DFT results

compound, symmetry, system, theory, remark, result
Zr3NiLiCuAl3, P-62c, P = 12 GPa, hybrid DFT (HSE06), -, density of states within about 0.4 eV of the Fermi energy 0.385 states/eV per atom
Lu2ScAlO6, C2/m, "+3% [010] uniaxial strain, lateral dimensions fixed", DFT (PBEsol), -, average electron effective mass 0.52 m₀
Zr2FeSi2, C2/m, -1.5% uniaxial strain along [001], hybrid DFT (HSE06), -, density of states within about 0.2 eV of the Fermi energy 0.262 states/eV per atom; energy relative to the unstrained structure 2.910 meV per atom; tension-positive uniaxial stress -4.117 GPa
Ta2PtSiGe, I4/m, -, optB88-vdW, -, density of states within about 0.4 eV of the Fermi energy 0.516 states/eV per atom
HfNi5As, P4/mmm, on the lattice of TiNi5As, PBEsol+DMFT, -, theoretical band gap E_g 0.0 eV
Na3WO4, I-42m, -, RPA@r2SCAN, "doubtful: a missing or small moment may come from starting with too little spin, or none", ΔH_f -2.0 eV/atom
Li2KICl2, I-42m, -, hybrid DFT (HSE06), -, average electron effective mass 0.41 m₀
CuScBrI3, P1, -, optB88-vdW, -, hole conductivity effective mass (directional harmonic mean) 1.534 m₀